## AuAl2 (#225), nickel diffusion by exchange with a vacancy, replacing aluminum, with an aluminum-site vacancy as its partner
RPBE on r2SCAN geometries results
remark: the same calculation in r2SCAN missed its lab check; an upper bound
diffusion activation energy at constant vacancy concentration: 0.55 eV

## NiSi2 (#225), iron diffusion by exchange with a vacancy, replacing nickel, with a nickel-site vacancy as its partner
r2SCAN results
remark: this method missed its lab check
diffusion activation energy at constant vacancy concentration: 4.45 eV

## MoC (#187), zinc diffusion by exchange with a vacancy, replacing carbon, with a carbon-site vacancy as its partner
optB86b-vdW on r2SCAN geometries results
remark: the same calculation in r2SCAN missed its lab check
diffusion activation energy at constant vacancy concentration: 1.68 eV

## Ni3Si (Pm-3m), Mg migration by the vacancy mechanism, on Ni's site, paired with a vacancy of Ni
r2SCAN results
remark: this method missed its lab check; an upper bound
diffusion activation energy at constant vacancy concentration: 1.01 eV